Simulation summary

PBE+rVV10L gives rhombohedral TiSn3S4TeSe3 in No. 160 (remark: doubtful: it includes the strain energy of another functional's geometry) an energy of formation of -0.54 eV per atom.

PBEsol gives TiGeSi2N4O2 in P1 an energy of formation of -1.49 eV per atom.